DFT results

According to r2SCAN on HSE06 geometries, Pt on Si's site in beta-Si3N4 in P63/m (charge -1, spin 1/2, about C1 symmetry, nucleus: N with 2 Si at 1.66 Å and 1 Pt at 2.12 Å, 2.12 Å from the atom with the most spin) has an e²Qq/h (¹⁴N) of -2.25 MHz and a net unpaired spin inside the atomic Voronoi polyhedron of 0.210 electrons.